TlTaSe₃ (No. 62) | r²SCAN+rVV10 | volume: 25.7 Å³/atom
In10Sn6S21 (P1) | DFT-r2SCAN | volume: 23.2 Å³/atom
La₃NbSi₆O₁₈ (No. 1) | DFT-r2SCAN | volume: 13.9 Å³/atom
CuIrO₄ (No. 65) | DFT-r2SCAN | volume: 10.2 Å³/atom